First-principles data

alpha-cristobalite SiO2 (101) surface carrying 4.9 × 10¹⁴ single silanols/cm², gain peak (mostly the Si-O stretch of O bonded to Si and Zn) in the infrared difference spectrum (after less before, reacting groups only, field normal to the surface, 20 cm-1 line width) of the step Zn-O-H* + Hf(NMe2)4 → Zn-O-Hf(NMe2)3* + HNMe2 (earlier: ZnMe2 binds at O-H and loses Me as CH4, then H2O replaces the grafted group's Me with OH, releasing CH4), 1.6 nm² cell
functional: r2SCAN+rVV10
remark: such values missed their lab check in r2SCAN+rVV10; the product may have lower forms
harmonic wavenumber: 1093 cm-1